DFT results

r²SCAN gives TaRh [P4/nmm] a formation energy of -0.4 eV atom⁻¹.